Computed values

1. InAu (Cm, #8): r²SCAN DOS within ~0.2 eV of E_F 0.372 states/eV per atom
2. W2Hf2C3 (R-3m, #166), +1.5% uniaxial strain along [0001], other dimensions held: GGA-PBEsol DOS within ~0.2 eV of E_F 0.473 states/eV per atom